{"formula": "4H-SiC", "sg": "P63mc", "case": "interstitial Ir, net spin 1 μB at charge +2 and 0 μB at charge +1, in a metastable form at charge +2", "xc": "DD-r²SCAN", "remark": "one charge is never the lowest (negative U)", "transition level above valence band (+2/+1) [eV]": 0.45, "transition level below conduction band (+2/+1) [eV]": 3.05}
{"formula": "an adatom of Al on free-standing monolayer 2H-MoS2", "xc": "HSE06", "remark": "depends on the cell's size; such values missed their lab check", "transition level above valence band (+1/0) [eV]": 1.70, "transition level below conduction band (+1/0) [eV]": 0.52, "transition level relative to the vacuum level (+1/0) [eV]": -4.67}
{"formula": "S-site Au in free-standing 2H-WS2 single layer", "xc": "rev-vdW-DF2", "remark": "such values missed their lab check", "transition level above valence band (+1/0) [eV]": 0.74, "transition level below conduction band (+1/0) [eV]": 1.12, "transition level relative to the vacuum level (+1/0) [eV]": -5.19, "transition level above valence band (0/-1) [eV]": 1.80, "transition level below conduction band (0/-1) [eV]": 0.06, "transition level relative to the vacuum level (0/-1) [eV]": -4.13}
{"formula": "cubic Y2O3", "sg": "Ia-3, No. 206", "case": "yttrium-site lanthanum, 8a site, CN = 6 (O), d_avg = 2.28 Å", "xc": "DD-RSH-CAM", "remark": "less sure for a partly filled d or f shell; a charge may not be stable; the carriers may be the host's own; the host's gap may be too wide", "transition level above valence band (-1/-2) [eV]": 6.92, "transition level below conduction band (-1/-2) [eV]": 0.16}
{"formula": "HfZrO4", "sg": "P21, No. 4", "case": "zirconium-site sodium, chemically ordered alloy", "xc": "DD-RSH-CAM", "transition level above valence band (0/-1) [eV]": 1.80, "transition level below conduction band (0/-1) [eV]": 4.94, "transition level above valence band (-1/-3) [eV]": 2.22, "transition level below conduction band (-1/-3) [eV]": 4.52}
{"formula": "2H-MoSe2", "case": "molybdenum-site indium", "xc": "HSE06", "remark": "a charge may not be stable; not checked against measurements", "transition level above valence band (-1/-2) [eV]": 1.12, "transition level below conduction band (-1/-2) [eV]": 0.29}
{"formula": "C", "sg": "Fd-3m, No. 227", "case": "substitutional calcium", "xc": "HSE06", "remark": "the host's gap may be too narrow", "transition level above valence band (+2/+1) [eV]": 0.85, "transition level below conduction band (+2/+1) [eV]": 4.45, "transition level above valence band (+1/0) [eV]": 1.60, "transition level below conduction band (+1/0) [eV]": 3.70, "transition level above valence band (0/-1) [eV]": 2.38, "transition level below conduction band (0/-1) [eV]": 2.92}
{"formula": "rhombohedral Sb2Te3", "sg": "R-3m", "case": "interstitial Ta", "xc": "DD-RSH-CAM", "remark": "an unsure finite-size correction; a lower state may be missing; spin-orbit coupling matters here, and is left out; a less sure level; less sure for a partly filled d or f shell; a charge may not be stable; this method missed its lab check", "transition level above valence band (+3/+2) [eV]": 0.09, "transition level below conduction band (+3/+2) [eV]": 0.19}
{"formula": "β-Si3N4", "case": "pair made of silicon-site aluminum and a nitrogen monovacancy, energetically preferred configuration in each charge state", "xc": "HSE06", "remark": "not checked against measurements", "transition level above valence band (0/-1) [eV]": 3.58, "pressure coefficient of the transition level's height above the valence band (0/-1) [meV/GPa]": 13, "pressure coefficient of the transition level's depth below the conduction band (0/-1) [meV/GPa]": 1}
{"formula": "ferroelectric orthorhombic HfO2", "case": "titanium interstitial", "xc": "DD-RSH-CAM", "remark": "a lower state may be missing; less sure for a partly filled d or f shell; this method missed its lab check", "transition level above valence band (+4/+3) [eV]": 3.20, "transition level below conduction band (+4/+3) [eV]": 3.90, "transition level above valence band (+3/+2) [eV]": 4.14, "transition level below conduction band (+3/+2) [eV]": 2.96, "transition level above valence band (0/-2) [eV]": 6.32, "transition level below conduction band (0/-2) [eV]": 0.78}
{"formula": "Sn on Ga's site in free-standing monolayer GaTe", "xc": "dielectric-dependent range-separated hybrid r²SCAN", "remark": "such values missed their lab check", "transition level above valence band (+1/0) [eV]": 1.71, "transition level below conduction band (+1/0) [eV]": 1.12, "transition level relative to the vacuum level (+1/0) [eV]": -4.37, "transition level above valence band (0/-1) [eV]": 2.19, "transition level below conduction band (0/-1) [eV]": 0.64, "transition level relative to the vacuum level (0/-1) [eV]": -3.89}
{"formula": "B-Ta2O5", "case": "tantalum-site molybdenum", "xc": "r²SCAN with HSE06 band edges", "remark": "not converged with the cell's size; less sure for a partly filled d or f shell; a charge may not be stable; the host's gap is unsure", "transition level above valence band (-2/-3) [eV]": 4.56, "transition level below conduction band (-2/-3) [eV]": 0.18}
{"formula": "α-quartz SiO2", "case": "gold interstitial, net magnetization 0 μB (q = +1), 1 μB (q = 0)", "xc": "r2SCAN", "remark": "one charge is never the lowest (negative U); this method missed its lab check", "transition level above valence band (+1/0) [eV]": 4.18, "transition level below conduction band (+1/0) [eV]": 2.43}
{"formula": "GaN", "case": "nitrogen-site germanium, net magnetization 1 μB (q = 0), 0 μB (q = -1)", "xc": "r2SCAN", "remark": "this method missed its lab check", "transition level above valence band (0/-1) [eV]": 1.37, "transition level below conduction band (0/-1) [eV]": 1.00}
{"formula": "Sb on Sn's site beside a vacancy of S in free-standing monolayer 1T-SnS2", "xc": "rev-vdW-DF2", "remark": "such values missed their lab check", "transition level above valence band (+2/+1) [eV]": -0.60, "transition level below conduction band (+2/+1) [eV]": 2.08, "transition level relative to the vacuum level (+2/+1) [eV]": -7.54, "transition level above valence band (+1/0) [eV]": 1.12, "transition level below conduction band (+1/0) [eV]": 0.36, "transition level relative to the vacuum level (+1/0) [eV]": -5.82}
{"formula": "V_Mo with a neighbouring H adatom in free-standing 1L 2H-MoTe2", "xc": "rev-vdW-DF2", "remark": "such values missed their lab check", "transition level above valence band (+2/+1) [eV]": -0.47, "transition level below conduction band (+2/+1) [eV]": 1.58, "transition level relative to the vacuum level (+2/+1) [eV]": -5.55}
{"formula": "interstitial O inside the layer in free-standing monolayer BiOCl", "xc": "HSE06", "remark": "the same atoms are lower as another defect; one charge is never the lowest in HSE06 (negative U); such values missed their lab check", "transition level above valence band (+2/+1) [eV]": 0.70, "transition level below conduction band (+2/+1) [eV]": 3.07, "transition level relative to the vacuum level (+2/+1) [eV]": -7.48, "transition level above valence band (+1/0) [eV]": 0.68, "transition level below conduction band (+1/0) [eV]": 3.09, "transition level relative to the vacuum level (+1/0) [eV]": -7.50}
{"formula": "InGaZnO4", "sg": "P2/m, No. 10", "case": "gallium-site vanadium, cation-ordered structure, total magnetic moment 0 μB for q = +2 and 1 μB for q = +1", "xc": "HSE06", "transition level above valence band (+2/+1) [eV]": 1.54, "transition level below conduction band (+2/+1) [eV]": 1.48}
{"formula": "Pb2ZrTiO6", "sg": "R3m, No. 160", "case": "oxygen-site hydrogen, occupying the 9b position, with site-to-neighbor distances to 1 Ti and 1 Zr averaging 2.05 Å", "xc": "HSE06", "remark": "the carriers may be the host's own; a charge may not be stable; the host's gap is unsure; this method missed its lab check", "transition level above valence band (0/-1) [eV]": 3.80, "transition level below conduction band (0/-1) [eV]": 0.13}
{"formula": "Al interstitial in a-Al2O3", "case": "lowest-energy site per supercell, averaged over supercells", "xc": "PBEsol on r²SCAN geometries", "remark": "not checked against measurements; a learned potential made the glass; this method may prefer other sites; a charge between them is left out, as it didn't stay on the guest", "transition level above valence band (+3/+1) [eV]": 2.66}
{"formula": "InAl7N8", "sg": "Cm, No. 8", "case": "hydrogen interstitial, chemically ordered alloy", "xc": "r²SCAN with HSE06 band edges", "remark": "a lower state may be missing; the host's gap may be too narrow", "transition level above valence band (+1/-1) [eV]": 3.21, "transition level below conduction band (+1/-1) [eV]": 1.32}
{"formula": "beta-MoSi2", "sg": "P6222, No. 180", "case": "silicon-site carbon", "xc": "r²SCAN with HSE06 band edges", "remark": "an unsure finite-size correction; a charge may not be stable; this method missed its lab check", "transition level above valence band (-2/-4) [eV]": 0.40, "transition level below conduction band (-2/-4) [eV]": 0.14}
{"formula": "N on O's site in amorphous In-Ga-Zn oxide (In:Ga:Zn = 1:1:4)", "case": "at an O site originally bonded to Zn at 1.94 Å, Zn at 1.99 Å, Zn at 2.01 Å, Zn at 2.02 Å", "xc": "HSE06", "remark": "a learned potential made the glass; not checked against measurements, and a related check on crystals missed; one site in one model; may include the glass's own relaxation; includes a lasting rearrangement of the glass", "transition level above valence band (+1/-1) [eV]": 1.66}
{"formula": "Sb adsorbed on free-standing monolayer 1T-SnSe2", "xc": "dielectric-dependent range-separated hybrid r²SCAN", "remark": "such values missed their lab check", "transition level above valence band (+2/+1) [eV]": 0.44, "transition level below conduction band (+2/+1) [eV]": 1.92, "transition level relative to the vacuum level (+2/+1) [eV]": -6.60}